First-principles data

r2SCAN+rVV10 run on a free-standing (111) film of 5 cation layers cut from polar orthorhombic (Pca21) HfO2, polar axis c, with 2 H2O taken up on each face and 1 × (H⁺ taken off on the positive face and H⁺ added on the negative face) per 45 Å² cell (remark: not checked against measurements) finished: effective coordination number in cation layer 1 (counted from the polarization's positive face) = 6.6, effective coordination number in cation layer 2 (counted from the polarization's positive face) = 6.8, effective coordination number in cation layer 3 (counted from the polarization's positive face) = 6.8, effective coordination number in cation layer 4 (counted from the polarization's positive face) = 6.8, effective coordination number in cation layer 5 (counted from the polarization's positive face) = 6.5
r2SCAN+rVV10 run on unsupported 5-cation-layer (101) slab cleaved from ferroelectric o-Hf0.5Zr0.5O2 (Pca21), polarization along the c axis, alternating Hf/Zr layers, bare surfaces (remark: not checked against measurements; it may have no barrier to the lower form; only metastable) finished: effective coordination number in cation layer 1 (counted from the polarization's positive face) = 5.2, effective coordination number in cation layer 2 (counted from the polarization's positive face) = 6.5, effective coordination number in cation layer 3 (counted from the polarization's positive face) = 6.8, effective coordination number in cation layer 4 (counted from the polarization's positive face) = 6.1, effective coordination number in cation layer 5 (counted from the polarization's positive face) = 4.7
r2SCAN+rVV10 run on free-standing ZrO2 slab (parent phase: monoclinic P21/c, orientation: (010), cation layers: 6), surface peroxide formed by adding 2 O to each face of the 27 Å² cell (remark: not checked against measurements) finished: effective coordination number in cation layer 1 (counted from the surface, mean of both faces) = 8.0, effective coordination number in cation layer 2 (counted from the surface, mean of both faces) = 6.8, effective coordination number in cation layer 3 (counted from the surface, mean of both faces) = 6.6